Simulation summary

With RPBE, we obtain for a (012)-oriented NiCu$_{2}$ZnSb$_{2}$ surface [I2$_{1}$2$_{1}$2$_{1}$] (remark: on (012), next to Cu, Ni and Zn) a RPBE dissociative adsorption energy of H$_{2}$ (adjacent fragments) of 0.36 eV.
Calculations on a (010)-oriented BaSiN$_{2}$ surface [Cmce] with RPBE (remark: on (010), nearest to Ba and N) yield a RPBE dissociative adsorption energy of H$_{2}$ (adjacent fragments) of -0.24 eV.
With RPBE, we obtain for a (001)-oriented TaNi$_{2}$Pd surface [P2$_{1}$/m] (remark: on (001), next to Pd and Ta) a RPBE dissociative adsorption energy of H$_{2}$ (adjacent fragments) of -0.42 eV.
Calculations on a (001)-oriented Ni$_{7}$Pt$_{4}$Te surface [I4/mmm] with RPBE (remark: on (001), next to Ni and Pt) yield a RPBE dissociative adsorption energy of H$_{2}$ (adjacent fragments) of 0.63 eV.